Formula; Symmetry; System; Theory; Remark; Result
CrSe2Ti(11-20) slab; No. 164; film 3.6 angstroms in thickness; DFT (PBEsol); -; surface energy 0.51 J/m²
Cd4STeSe2; Pm; -; DFT-LDA; -; "mean distance from Se to its 4 nearest neighbours 2.614 Å; mean distance from Te to its 4 nearest neighbours 2.750 Å"
As4OsRu(110) slab; No. 10; film 10.6 angstroms in thickness; DFT-LDA; doubtful: it includes the strain energy of another functional's geometry; surface energy 1.58 J/m²
Ge3Si; No. 187; neutral vacant Ge site (site 1 of 3), periodic cell with 32 atoms; DFT (PBEsol); -; "mean outward shift of the defect site's first shell of neighbours -0.303 Å; largest shift of a host atom 0.314 Å"
rhombohedral FLaO(0001) slab; No. 166; film 6.7 angstroms in thickness; HSE06@PBE; -; calculated smallest direct gap 6.197 eV
ClINiO8; No. 146; -; DFT-LDA; doubtful: it includes the strain energy of another functional's geometry; formation energy -0.09 eV per atom
ScAu3; P63/mmc; neutral Au-on-Sc antisite, 24-atom cell, Au-rich; AM05; doubtful: it includes the strain energy of another functional's geometry; formation energy 0.16 eV
CoNi2Si6; No. 164; neutral antisite Si on the Co sublattice, periodic cell with 36 atoms; DFT-LDA; -; density of states within about 0.4 eV of the Fermi level 0.300 states/eV per atom